Simulation summary

At the r2SCAN+rVV10 level, the reaction O-H* + Ru(EtCp)(dmpd) → O-Ru(EtCp)* + Hdmpd (Ru(EtCp)(dmpd) = (2,4-dimethylpentadienyl)(ethylcyclopentadienyl)ruthenium) at a full inhibitor layer of (dimethylamino)trimethylsilane (bound by SiMe3(NMe2) + H* → SiC3H9* + C2H7N; 0.7 per nm²) on methylated amorphous SiO₂ with 2.8 Si-CH₃/nm² and 1.4 OH/nm² (model of SiOCH) (lateral cell area: 1.45 nm²) (remark: one patch of a glass that a learned potential made; the slab may have a lower form) shows a Bader atomic charge of the O atom taking part in the reaction, at the transition state of -1.43 e, a Bader atomic charge of the H atom taking part in the reaction, at the transition state of 0.47 e, a Bader atomic charge of the Ru atom taking part in the reaction, at the transition state of 0.81 e and a Bader atomic charge of the C atom taking part in the reaction, at the transition state of -0.17 e.